Computed values

Task: estimate the harmonic transition-state theory on r2SCAN+rVV10//rev-vdW-DF2 result for the elementary step CH3CH* + O* → CH3C* + OH* on Mo(111) (remark: the same calculation in rev-vdW-DF2 missed its lab check on barriers).
Answer: log10 of the forward rate constant in site⁻¹ s⁻¹ at 200 °C and unit coverages 5.6, log10 of the forward rate constant in site⁻¹ s⁻¹ at 300 °C and unit coverages 6.7, log10 of the forward rate constant in site⁻¹ s⁻¹ at 400 °C and unit coverages 7.6 and log10 of the site-normalized backward rate constant in s⁻¹ at unit coverages, 300 °C 6.7

Q: What does harmonic transition-state theory on rev-vdW-DF2 give for the reaction chain-C6* → CCCCC* + C* on Al-terminated γ-TiAl(110) (chain-C6: a chain of bare carbon atoms) (remark: this method missed its lab check on barriers; the surface itself rearranges; a much lower path may exist)?
A: The log10 k_fwd (s⁻¹) at 200 °C is -0.7, the log10 k_fwd (s⁻¹) at 300 °C is 1.8, the log10 k_fwd (s⁻¹) at 400 °C is 3.5 and the log10 of the site-normalized backward rate constant in s⁻¹ at unit coverages, 300 °C is -0.9.

Q: What does harmonic transition-state theory on optB88-vdW//rev-vdW-DF2 give for CH3NHCH2* → CH3NHCH* + H* on Ni(111) (remark: the same calculation in rev-vdW-DF2 missed its lab check on barriers)?
A: The log10 k_fwd (s⁻¹) at 200 °C is 7.6, the log10 k_fwd (s⁻¹) at 300 °C is 8.5, the log10 k_fwd (s⁻¹) at 400 °C is 9.2 and the log10 of the site-normalized backward rate constant in s⁻¹ at unit coverages, 300 °C is 7.8.

Task: estimate the harmonic transition-state theory on rev-vdW-DF2 result for the SiN(a) → N(a) + Si(a) dissociation step on the Rh(211) facet (remark: this method missed its lab check on barriers).
Answer: log10 k_fwd (s⁻¹) at 200 °C 5.0, log10 k_fwd (s⁻¹) at 300 °C 6.4, log10 k_fwd (s⁻¹) at 400 °C 7.4 and log10 of the site-normalized backward rate constant in s⁻¹ at unit coverages, 300 °C 1.1